DFT results

Crystal	Symmetry	System	Method	Remark	Result
alpha-quartz SiO2	P3221	interstitial Si, charge +4, atom: O with 3 Si at 1.73 to 1.80 Å, 1.8 Å from the defect	r2SCAN ΔSCF	such values missed their lab check	final-state relaxation contribution to the O 1s BE shift from the perfect-lattice value -0.30 eV
formation of surface-bound cyclopentadienyl and SiH from adsorbed cyclo[CH(SiH)CHCHCHCH] on the Si termination of tetragonal MoSi2(112)	-	-	harmonic transition-state theory on optB88-vdW//rev-vdW-DF2	the same calculation in rev-vdW-DF2 missed its lab check on barriers; the surface itself rearranges; the saddle has no imaginary mode on a rigid slab	log10 kf(200 °C) in s⁻¹ 8.1; log10 kf(300 °C) in s⁻¹ 9.4; log10 kf(400 °C) in s⁻¹ 10.3; log10(k_rev/s⁻¹) at 300 °C, per site at unit coverages 10.7
amorphous InGaZnO4 (cooled at 3 K/ps)	-	O atom (bonded to 1 In and 2 Ga; 3.38 Å from the defect) at an O vacancy holding one H (charge -1; as H on metal; the missing O was bonded to 1 In, 1 Ga and 2 Zn; nearest metals Ga at 1.7 Å, Zn at 1.9 Å, In at 2.4 Å, Zn at 2.5 Å and Ga at 3.5 Å)	DFT (r2SCAN)	such values missed their lab check; a learned potential made the glass; it may ionize in a larger cell; metals trap two of the electrons, and in HSE06 such forms are almost never as stable as charge +1	¹⁷O QCC (C_Q) 4.30 MHz; quadrupole asymmetry parameter η 0.18
Pd	Fm-3m	N trapped at a vacancy, N next to 5 Pd	DFT (r2SCAN)	run without spin, though r2SCAN would give the crystal moments	N Bader charge -0.66 e; nitrogen atomic volume V from Bader partitioning 8.2 Å³